We ran RPBE on r2SCAN geometries on Cd replacing Si (Cd_Si) in TiSi2 (Cmcm) (lowest of the nonequivalent sites, elemental-reference or zero-vacancy-energy bounds for the rich limits, equilibrium with other compounds disregarded) (remark: not checked against measurements) and found that its solution energy (Ti-rich, Cd from bulk Cd) is 0.62 eV and its solution energy (Si-rich, Cd from bulk Cd) is 1.31 eV.